DFT results

Ta2OsSi in P42/n, (130) surface by r2SCAN => specific surface energy 2.59 J m-2
Ti4AlC3 in P63/mmc, (10-10) surface by r2SCAN => specific surface energy 2.15 J m-2
Nb4V3Mn11 in P-3m1, (10-14) surface by r2SCAN => specific surface energy 2.24 J m-2
Ru3W in P-6m2, No. 187, (10-10) facet by r2SCAN => specific surface energy 2.87 J m-2
Mn7Nb3V2 in R3m, No. 160, (01-15) facet by r2SCAN => specific surface energy 2.38 J m-2
BaSb2Te4 in P21/c, (10-1) surface by r2SCAN => specific surface energy 0.16 J m-2
MgNi3S4 in R-3m, (11-26) surface by r2SCAN (remark: may be polar) => specific surface energy 0.99 J m-2
BaS4Y2 in P-4m2, No. 115, (112) facet by r2SCAN+rVV10 => specific surface energy 0.81 J m-2